Simulation summary

formula, symmetry, functional, result
BInIr2Rh, P4/mmm, r²SCAN, field gradient Vzz (B) 0.35 ×10²¹ V/m²
CuFePt2, I4/mmm, r²SCAN, field gradient Vzz (Pt) 9.68 ×10²¹ V/m²; field gradient's asymmetry (Pt) 0.00